Within RPBE, Ru self-diffusion in bulk hcp Ru (remark: the same calculation in r2SCAN missed its lab check) is found to have a formation energy of the Ru vacancy of 2.72 eV and a formation energy of the Ru self-interstitial of 8.13 eV.
Within DFT-PBEsol, Ru self-diffusion along the coincidence interface of Ru(0001) with N-terminated wurtzite AlN(000-1) (matched at 4:3 surface cells, rotated by 30°, AlN strained by 0.5% and 0.5%) (remark: the same calculation in r2SCAN missed its lab check; an idealized interface) is found to have a formation energy of the Ru vacancy of 1.17 eV and a formation energy of the Ru self-interstitial of 5.60 eV.
Within DFT-r2SCAN, Ru self-diffusion along the coincidence interface of Ru(0001) with N-terminated WC-type TaN(0001) (surface cell ratio 16:13, misorientation 13.9°, ε1 = 2.2% and ε2 = 2.2% in TaN) (remark: this method missed its lab check; an idealized interface) is found to have a formation energy of the Ru vacancy of 0.53 eV and a formation energy of the Ru self-interstitial of 5.04 eV.
Ru self-diffusion along the coincidence interface of Ru(0001) with TiN(001) (surface cell ratio 16:11, misorientation 4.3°, ε1 = 3.1% and ε2 = -0.2% in TiN) was studied in DFT-r2SCAN (remark: this method missed its lab check; an idealized interface), where its formation energy of the Ru vacancy equals 0.50 eV and its formation energy of the Ru self-interstitial equals 3.86 eV.